Calculated properties

r2SCAN meta-GGA predicts that TiO2 in P2/m has a density of 3.46 g/cm³, an energy above competing phases of 66 meV/atom and a cohesive energy of 6.72 eV/atom. As measured, TiO2 (phase not stated) has a cohesive energy of 458 kcal/mol (experimental atomization energy). As measured, TiO2 (tetragonal) has a density of 4.23 g/cm³ (298 K).
r2SCAN meta-GGA gives BaMgMn2O6 in P-31m a volume of 13 Å³ per atom.
r2SCAN meta-GGA predicts that the (01-12) surface of Ga2CuLi4 in R-3m has a work function of 3.0 eV.
r²SCAN+rVV10 gives the (102) surface of ordered Hg0.25Zn0.75Te in I-42m a surface energy of 0.4 J/m².
r2SCAN meta-GGA gives the (20-1) surface of Sc5LuTl2Te10 in C2/m (remark: perhaps lowered by a distortion) a surface energy of 0.4 J/m².
r²SCAN+rVV10 gives InGe3Te in R-3m a bulk modulus of 38 GPa.
r2SCAN meta-GGA predicts that TiHfZn2N4 in Cc has a density of 7.51 g/cm³ and a cohesive energy of 5.22 eV/atom.
r2SCAN meta-GGA predicts that TlNbO2F2 in Pc has an electronic permittivity by r2SCAN of 4.17.
HSE06+D3 predicts that Mg2P2Se6 in P-31c has a computed band gap of 3.0 eV.
r²SCAN+U predicts that Pt2ZnCu5O8 in Cmmm has a computed band gap of 0.6 eV.
r2SCAN meta-GGA gives the (10-17) surface of Lu2NiB3C3Bi in R3 (spin-unpolarized) a surface energy of 1.4 J/m².
r²SCAN+U gives GaPt2CuO6 in C2/m a shear modulus of 30 GPa and a Young's modulus of 80 GPa.
r2SCAN meta-GGA predicts that Be4B6O13 in I-43m has a density of 3.03 g/cm³, an energy above competing phases of 50 meV/atom and a cohesive energy of 6.56 eV/atom.
r2SCAN meta-GGA gives RbRaYWO6 in F-43m a bulk modulus of 144 GPa.
r2SCAN meta-GGA predicts that the (100) surface of PbPdTi in P-4 has a work function of 4.2 eV.
HSE06 hybrid DFT predicts that PdCu3O4 in Cmmm (temperature: 300) has a share of the heat-carrying phonons' scattering that is by four-phonon collisions in HSE06 at 300 K of 6 % and a free path beyond which half of the heat is carried at 300 K by the Boltzmann equation in HSE06 of 143.2 nm.
r2SCAN meta-GGA predicts that the (10-10) surface of GaLuO3 in P6_3cm has a surface energy of 1.2 J/m².
r2SCAN meta-GGA gives Al6TaHf in I4mm a magnetic moment of 0.0 μB per atom.
r2SCAN meta-GGA predicts that Ta8K7RbO24 in Pm-3m has a volume of 13 Å³ per atom.
r²SCAN+U gives Ba10Mg2Al2OsTa2W3O30 in Immm a volume of 13 Å³ per atom.
r2SCAN meta-GGA predicts that Re3TaHf2 in P4_332 has a shear modulus of 87 GPa and a Young's modulus of 234 GPa.
r²SCAN with the coupling to phonons predicts that Al3Zr5 in P-3m1 (spin-orbit: if heavy) has a Sommerfeld coefficient γ in r2SCAN, with any correction for spin-orbit coupling of 20.60 mJ/(mol K²).
r2SCAN meta-GGA predicts that BeB2O4 in Pna2_1 has a bulk modulus of 206 GPa.
Boltzmann equation in r²SCAN, with C's mass set to 14 gives AlSiCN in R3m (temperature: 300, grain: 20, mass of: C, mass: 14.0) a mean lattice thermal conductivity in grains of 20 nm at 300 K by the Boltzmann equation in r2SCAN, with one element's mass changed of 32.79 W/(m K).
DFT (PBEsol) gives GaBe2Ta3C in Fd-3m a density of 11.79 g/cm³, an energy above competing phases of 42 meV/atom and a states at Fermi level of 0.31 per eV per atom.
r²SCAN+rVV10 predicts that InGeTe3 in P-31m has a volume of 32 Å³ per atom.
strained cells' levels (r²SCAN, without spin-orbit coupling) predicts that L21 TiFe2Ge (temperature: 300, bands: hse06, carriers: electrons, doping: 19) has an electrons' deformation potential of 2.0 eV.
r2SCAN meta-GGA predicts that ZnMg31O32 in P4/mmm has a volume of 9 Å³ per atom.
r²SCAN, quasi-harmonic to first order gives NiCaO3 in Cmcm a mean linear thermal expansion at 300 K by r2SCAN of 8.3 10⁻⁶/K, a mean linear thermal expansion from 300 to 1000 K by r2SCAN of 10.2 10⁻⁶/K, a mean Grüneisen parameter at 300 K by r2SCAN of 1.37 and a thermal pressure coefficient at 300 K by r2SCAN of 4.22 MPa/K.
r2SCAN meta-GGA predicts that ReAgBa2N4 in P2_1/m has a magnetic moment of 0.0 μB per atom.
HSE06 hybrid DFT gives CPN3 in I2_12_12_1 a computed band gap of 5.3 eV.
r2SCAN meta-GGA predicts that the (710) surface of Sn4Zn3O7 in Cmc2_1 has a surface energy of 0.4 J/m².